Simulation summary

HSE gives monoclinic Ba7In2Se6F8 in C2/m a calculated lowest direct bandgap of 2.17 eV and a calculated energy gap including spin-orbit interaction of 2.13 eV. HSE gives orthorhombic AgNi2CoF8 in Cmmm a calculated lowest direct bandgap of 0.54 eV. HSE predicts that monoclinic CdSeO4·H2O in P21/c has a calculated lowest direct bandgap of 4.67 eV and a calculated energy gap including spin-orbit interaction of 4.67 eV. HSE predicts that tetragonal YAgSe2 in P-421m has a calculated lowest direct bandgap of 1.83 eV and a calculated energy gap including spin-orbit interaction of 1.83 eV. r2SCAN+rVV10 predicts that rhombohedral CsAg2SbCl6 in R3 has a calculated lowest direct bandgap of 2.97 eV and a calculated energy gap including spin-orbit interaction of 2.77 eV. GW (G0W0 from HSE06) gives InSbTe3 in R3m a calculated lowest direct bandgap of 0.91 eV, a Z_VBM of 0.77 and a QP weight at the CBM of 0.78. r²SCAN predicts that trigonal Ba3SnNb2O9 in P-3m1 has a calculated lowest direct bandgap of 1.36 eV and a calculated energy gap including spin-orbit interaction of 1.34 eV. HSE gives PbVF7 in P-1 a calculated lowest direct bandgap of 3.18 eV, a calculated energy gap including spin-orbit interaction of 3.16 eV and a calculated direct band gap with SOC of 3.20 eV.